DFT results

Crystal & Symmetry & System & Functional & Remark & Computed part of the gap that surface states fill [eV] & Computed reach of filled surface states into the gap [eV] & Computed reach of empty surface states into the gap [eV] \\
\hline
Ag2HgSiTe3Se & P1 & - & a search for surface states (r²SCAN+rVV10) & a learned potential puts a cut that couldn't be used 0.07 J/m² lower & 0.08 & 0.08 & 0.00 \\
NaCl-type BaO & - & face: (1 0 0), atoms: as cut & a search for surface states (r²SCAN) & - & 0.27 & 0.27 & 0.00 \\